Within HSE06, Pt_{Si} in alpha-quartz silicon dioxide (0 charge state, S = 1, near-C2 symmetry) is found to have a summed spin population Σρ(O) of 0.96 electrons, a summed spin population Σρ(Pt) of 1.03 electrons and a summed spin population Σρ(Si) of 0.01 electrons.

A vanadium-on-zinc substitution in zincite (zinc(II) oxide) (net charge +2, electron spin 1/2, roughly Cs local symmetry) was studied in DD-PBE0 on HSE06 geometries, where its summed spin population Σρ(O) equals 0.04 electrons, its summed spin population Σρ(V) equals 0.94 electrons and its summed spin population Σρ(Zn) equals 0.02 electrons.